PBE run on Cu2GeSe3 (copper germanium selenide) (space group Cm, #8), Ge-site In, 1-in-5 replacement finished: DOS near EF (about ±0.4 eV) = 0.239 states/eV per atom
rev-vdW-DF2 run on TiMoSeTe3 (space group P3m1) finished: DOS near EF (about ±0.4 eV) = 0.446 states/eV per atom
PBE run on Hf2CN (space group R-3m, #166), Hf-site Zr (next to 6 C), -0.5% biaxial strain in the (0001) plane (cubic {111}), 25% Zr substitution finished: DOS near EF (about ±0.4 eV) = 0.242 states/eV per atom
PBE run on Sn2Ge3Si3 (space group P3m1, #156), Si-site Al (site 3 of 3), 16.7% Al-doped finished: DOS near EF (about ±0.4 eV) = 0.126 states/eV per atom
PBEsol run on PtNiSi2 (space group Pm), neutral Ni vacancy (site 2 of 3), 24-atom cell finished: DOS near EF (about ±0.4 eV) = 0.307 states/eV per atom
r2SCAN run on AgAl5 (space group C2/m), In substituting for Al (next to 2 Ag and 10 Al), 1 in 30 finished: DOS near EF (about ±0.4 eV) = 0.335 states/eV per atom
r2SCAN+rVV10 run on Pt2SSe2Te (space group Pm, #6) finished: DOS near EF (about ±0.4 eV) = 0.241 states/eV per atom
r2SCAN+D3(BJ) run on AcN (actinium mononitride) (space group P63mc, #186) finished: DOS near EF (about ±0.4 eV) = 0.047 states/eV per atom